Computed values

compound  method  minimum adsorbate–surface Si–Mo distance [Å]  r(Si–Cl) within the adsorbate [Å]
SiCl adsorbed on Mo(111)  rev-vdW-DF2  2.56  2.15